{"compound": "tetragonal RbCsPo₄", "space_group": "P4/mmm", "method": "HSE06", "theoretical E_gap [eV]": 0.00}